DFT results

crystal; space group; case; theory; remark; result
Zn6Ga2Al; P-1; -; DFT-r2SCAN; -; worst-axis resistivity scaling figure of merit ρ0 × λ 9.66 ×10⁻¹⁶ Ω m²
Ag2AlF5; Cmcm; -; DFT-r2SCAN; -; "shortest Al–F bond length 1.78 Å; shortest Ag–F bond length 2.34 Å"
InY3N2; #194; -; DFT-r2SCAN; -; "real part of the dielectric function at 633 nm -3.8; ε2 at 633 nm 12"
pectolite (NaCa2Si3O9H); -; -; DFT-r2SCAN; -; "elastic constant C44 67.6 GPa; elastic constant C55 27.5 GPa; elastic constant C66 34.6 GPa; elastic constant C14 -0.5 GPa; elastic constant C15 -0.7 GPa; elastic constant C16 -4.6 GPa"
KNaNp2Br8; P-1; -; r2SCAN+U; -; "average Bader volume of K 21.9 Å3; average Bader volume of Na 10.3 Å3; average Bader volume of Np 22.6 Å3; average Bader volume of Br 44.4 Å3"
Al12ZnMg16; #8; -; DFT-r2SCAN; -; worst-axis resistivity scaling figure of merit ρ0 × λ 20.3 ×10⁻¹⁶ Ω m²
Pt2YB2; #15; -; DFT-r2SCAN; -; "unscreened Drude plasma energy 3.36 eV; minimum principal-axis bare plasma energy ħω_p,min 2.53 eV; lowest plasmon energy ħω_pl 15.80 eV; total solar absorptance of an opaque surface 49 %; luminous transmittance T_lum for a 10 nm thin film 34 %; width of the hyperbolic frequency range 0.00 eV"
kagome Sn6V6Lu; -; 119Sn Mössbauer spectrum; DFT-r2SCAN; -; ⟨δ⟩ relative to CaSnO3 or SnO2 1.78 mm/s
Fr2SiF6; #225; -; DFT-r2SCAN; -; "computed minimum direct band gap 7.50 eV; computed electronic band gap Eg with SOC included 7.43 eV; computed minimum direct band gap with spin-orbit coupling 7.51 eV"
MgSrK2Br6; #14; -; r2SCAN+rVV10; -; electron band mass 0.35 m_e
MgPtZn; P-62m; -; DFT-r2SCAN; -; formation energy per atom -0.66 eV atom⁻¹
PuNiCuO6; #102; -; r2SCAN+U; -; atomic volume 11.1 A^3/atom
Ru5TaSc4; #123; -; DFT-r2SCAN; metallic, and in good metals electrons carry most of the heat; "ratio of bulk modulus to shear modulus 2.24; longitudinal elastic wave velocity (vl) 5.57 km/s; transverse acoustic velocity 2.95 km/s; mean acoustic wave velocity 3.29 km/s; characteristic Debye temperature Θ 388 K; glass limit of κ_lat 1.0 W/m·K"
FeMnVTi; #99; -; DFT-r2SCAN; -; "m(Ti) -0.96 μ_B; m(V) -1.70 μ_B; m(Mn) 2.37 μ_B; m(Fe) 2.24 μ_B"
Sr2KCs2Cl7; #139; -; DFT-r2SCAN; -; r2SCAN band gap without spin-orbit coupling 5.50 eV
MoCsBr6; #15; -; r2SCAN+U+rVV10 shifted to the HSE06 gap; -; "refractive index in the long-wavelength limit 2.74; clamped-ion dielectric permittivity ε(∞) 7.50; RI at 589 nm 1.61; birefringence Δn at long wavelengths 0.392; optical anisotropy Δn (589 nm) 0.897; photon energy at which the direct absorption coefficient reaches 1 μm⁻¹ 1.05 eV"
Ti3TaSn2; P-3m1; -; DFT-r2SCAN; -; formation energy per atom -0.32 eV atom⁻¹
La2Ir4Sb3As; P-4m2; -; DFT-r2SCAN; -; "ε2 at 0.5 eV excluding the intraband (Drude) term 51; ε2 at 0.75 eV excluding the intraband (Drude) term 19; ε2 at 1 eV excluding the intraband (Drude) term 19; ε2 at 1.25 eV excluding the intraband (Drude) term 21; ε2 at 1.5 eV excluding the intraband (Drude) term 20; ε2 at 2 eV excluding the intraband (Drude) term 16"
IrCo5Fe6; #71; -; DFT-r2SCAN; -; "density of states at the Fermi level with spin-orbit coupling 0.41 per eV per atom; cohesive energy with SOC 4.97 eV atom⁻¹"
RuIrZnSn; F-43m; -; DFT-r2SCAN; -; "reflection dip wavelength λ_dip 420 nm; minimum reflectance of the dip 34 %"
MgRu2Al10; Cmcm; -; DFT-r2SCAN; -; "shortest Ru–Al bond length 2.54 Å; first-neighbor distance r(Al–Al) 2.61 Å; shortest Mg–Al bond length 3.04 Å"
Ag2P2O5F2; #15; -; r2SCAN+rVV10; -; "hole band mass in a direction inclined at 15° to [001] 2.2 m_e; hole effective mass at 15° from the normal to the bc plane 12 m_e; hole effective mass along the b axis 34 m_e"
Mg2PtGa; P63/mmc; -; DFT-r2SCAN; -; density of states at the Fermi level with spin-orbit coupling 0.26 per eV per atom
Pd2Ag13; P-1; -; DFT-r2SCAN; -; atomic volume 16.9 A^3/atom